| Crystal | Space group | Theory | E_mix (ref. GeO2 and SnO2, both P3221) [meV per atom] |
|---|---|---|---|
| monoclinic SnGe2O6 | C2 | DFT (PBEsol) | -6.860 |